MgCd2S2Se (Imm2) (at 2 GPa) was studied in HSE06 (remark: without LO-TO splitting), where its maximum zone-center phonon frequency (no LO-TO splitting) equals 350 cm⁻¹.
BeCd2Zn2Te5 (Imm2) was studied in r2SCAN, where its ρ equals 5.580 g/cm3, its average nearest-neighbor distance equals 2.645 Å, its a equals 4.352 Å, its b-axis lattice constant equals 4.352 Å, its c-axis length equals 31.51 Å and its avg. NN distance at the Be site (4 neighbors) equals 2.532 Å.
Within MS2, Rb2Zn2PAs (No. 187) is found to have an enthalpy of formation of -0.40 eV atom⁻¹.
RbKBaSrI6 (R3) was studied in LAK, where its computed smallest direct gap equals 4.467 eV.